compound & system & theory & remark & core-level W 4f7/2 binding energy (from the Fermi level, calibrated to one measured line) [eV] & core-level W 4f7/2 binding-energy shift (relative to the substrate's own line) [eV] \\
\hline
W(110)-(2×1)-O (θ = 1/2, 3-fold hollow sites) & surface W atom (bonded to 2 O and 10 W, and to Cl of the adsorbate; 1.1 Å below the adsorbate-free surface's top heavy atom) beside the adsorbed product of the step MoO2Cl2 → MoO2Cl* + Cl*, θ = 0.88 nm⁻² & RPBE ΔSCF on r2SCAN+rVV10 geometries & its lab check passed, but had no case like this; the product may have lower forms & 31.83 & 0.44 \\